Simulation summary

A (11-20)-oriented surface of SnPbSSe in R3m (film 6.3 angstroms in thickness) was studied in HSEsol, where its theoretical lowest direct band-gap energy E_dir equals 1.001 eV.